Calculated properties

## H-terminated Si(111) (one H per surface Si atom), etch step (*Si)3Si• + HBr(g) → (*Si)3SiBr + H(g) (the dangling bond taking Br from HBr), 1.15 nm² cell
RPBE//r2SCAN+rVV10 results
remark: not checked against measurements
ΔE_ads prior to reaction (< 0 when bound): -0.08 eV
ΣE(isolated products) − ΣE(isolated reactants): 0.53 eV
energy of the adsorbed products relative to the separated reactants: 0.56 eV
energy required to desorb the volatile reaction product: -0.04 eV

## (101) face of α-cristobalite (SiO₂) bearing 4.9 single silanols (≡Si–OH) per square nanometre, reaction O-H* + TiI4 → O-TiI3* + HI (first ligand exchange), 1.63 nm² cell
HSE06-D3(BJ)//r2SCAN+rVV10 with a ωB97M-V cluster correction results
remark: not checked against measurements
ΔE_ads of the pre-reaction complex (negative when bound): -0.98 eV
final-state energy with the by-product desorbed, referenced to the isolated reactants: -0.69 eV
ΔE (separated reactants → adsorbed products, before desorption): -1.14 eV
ΔE for desorption of the volatile product: 0.44 eV